Calculated properties

[r2SCAN meta-GGA] Ta2N (space group P-31m, #162), point defect B_i, other low-energy position, B in place of a host N pushed off-site, B neighbors Ta ×6 and N ×1, B offset 0.13 Å from the nearest regular N lattice site: q_Bader(B) = -1.65 e, B Bader volume = 10.5 Å3
[RPBE] Fe (space group Im-3m, #229), B trapped at a vacancy, ferromagnetic, B with 14 Fe neighbors: q_Bader(B) = -0.60 e, B Bader volume = 10.7 Å3, local magnetic moment on B = 0.16 Bohr magnetons, defect-induced change in the total magnetic moment = -0.5 Bohr magnetons
[r2SCAN meta-GGA] Au (space group Fm-3m, #225), point defect B_i, energetically preferred site, B with 6 neighboring Au: q_Bader(B) = 0.44 e, B Bader volume = 5.9 Å3
[r2SCAN meta-GGA] MgO, Ga_Mg-B_Mg associate, charge 0, atom: B with 2 O at 1.38 Å and 1 Ga at 1.91 Å, part of the defect: net Bader charge on B in the ground state = 1.59 e
[r2SCAN meta-GGA] AlN, Li_Al-B_Al associate, charge -2, atom: B with 4 N at 1.54 to 1.74 Å, part of the defect: net Bader charge on B in the ground state = 2.14 e